{"compound": "cubic Co", "space_group": "Fm-3m", "system": "pair of substitutional manganese (replacing cobalt) and interstitial carbon atoms, 108-site supercell, 1.95 Å separation, 4 shared host neighbours, C coordinated by 5 Co, antiparallel moments", "method": "r²SCAN", "shortest carbon-cobalt distance [angstrom]": 1.82}